1. triclinic C16H12Br2F2S2 in P-1: r2SCAN+rVV10 energy of formation -0.1 eV per atom
2. tetragonal Mn3Pt in I4/mmm: DFT (r2SCAN) resistivity times mean free path along worst axis 30.6 ×10⁻¹⁶ Ω m²
3. triclinic K4(H3AsO4)(HSO4)2(SO4) in P-1: DFT (r2SCAN) calculated band gap 5.1 eV
4. tetragonal LaIr2Zn2 in P4/mmm: DFT (r2SCAN) permittivity at 633 nm (ε1) -6.6, permittivity at 633 nm (ε2) 25
5. tetragonal LaAcCr2O8 in I-4m2: r2SCAN+U shifted to the HSE06 gap calculated onset above band gap 0.14 eV, onset of direct absorption at 10 per μm 4.32 eV, direct absorption at 589 nm 0.00 per μm, efficiency of an ideal solar cell 0.5 μm thick by direct absorption 8.2 %
6. rhombohedral K4NaCe3O8 in R-3m: r2SCAN+U field gradient Vzz (Na) 0.94 ×10²¹ V/m², field gradient's asymmetry (Na) 0.00, quadrupole coupling size (Na) 2.37 MHz, highest NQR line (Na) 1.19 MHz
7. triclinic C20H44N4NiO4P2S4 in P-1: r2SCAN+rVV10 energy above hull 119 meV/atom, cohesive energy 4.25 eV/atom, density 1.40 g/cm³
8. rhombohedral CaSc2Au4Al in R-3m: DFT (r2SCAN) electrons per atom (filled shells, Sc 3d) 2.0, band centre from the Fermi level (filled shells, Sc 3d) -2.42 eV, electrons per atom (filled shells, Au 5d) 9.6, band centre from the Fermi level (filled shells, Au 5d) -5.20 eV, electrons per atom (filled shells, Al 3p) 2.7, band centre from the Fermi level (filled shells, Al 3p) -3.64 eV